DFT results

## CdHg11S12 (Pm)
DFT-PBEsol results
heat of formation: -0.21 eV per atom

## PtCu3 (Pm-3m), Bi substituting for Cu, 1 in 24
rMS-RPBEl results
remark: doubtful: it includes the strain energy of another functional's geometry
substitution energy: 0.62 eV

## Pt-Ni-Al compound Pt₃Ni₄Al₇ (P4/mmm), Ga_{Al} center (site 4 of 4), dopant: Ga, 3.57%
DFT-PBEsol results
D(E) averaged from about 0.4 eV below to about 0.4 eV above E_F: 0.406 states/eV per atom

## L12 VPd₃, Mo_{V} center, dopant: Mo, 25%
DFT-HSE06 results
total magnetic moment per cell: 5.635 μB
largest local magnetic moment (spin contribution): 1.956 μB